DFT results

Q: What does AM05 give for Ti8AgPdZn2 [I4/mmm]?
A: The atomic volume is 15.9 A^3/atom.